Simulation summary

r²SCAN+rVV10 run on amorphous phase of AlN, reaction Al-N + CH3OH → Al-OCH3 + H-N of one molecule with one Al-N bond, reacting bond 1.83 Å, picked for a low product, attacked Al CN(N) = 4, leaving N CN(Al) = 3, angles to the bond 116°/136°, in the product (remark: a learned potential made the glass; other bonds change too; the molecule falls apart with no barrier) finished: internuclear distance r between the attacked aluminum and the leaving nitrogen = 2.90 Å, Al–O_mol distance at the attacked Al = 1.91 Å, distance d(O–H) between the molecule's O and the H being transferred = 2.13 Å, d(N_leaving–H_transferred) = 1.02 Å